| compound | symmetry | case | method | result |
|---|---|---|---|---|
| BaLaAu4 | I-4m2 | (100) surface, 8.4 Å film | r²SCAN+SOC | density of states within about 0.2 eV of the Fermi level 0.504 states/eV per atom |
| Y2GaSi2 | P4/mbm | Sn_Ga center, 1 out of 6 | HISS | density of states within about 0.4 eV of the Fermi level 0.294 states/eV per atom |